Calculated properties

At the rev-vdW-DF2 level, scission of surface-bound Ru(PF₂)₂(PF₃)₂ into surface-bound Ru(PF₂)(PF₃)₂ and PF₂ on Ru(0001) (remark: this method puts whole depositions too far uphill) shows a surface reaction energy ΔE, each adsorbate in its own cell of 0.17 eV.
According to rev-vdW-DF2, MoCl(ad) + H(ad) → Mo(ad) + HCl(ad) on Mo(321) (remark: this method puts whole depositions too far uphill) has a surface reaction energy ΔE, each adsorbate in its own cell of 2.70 eV.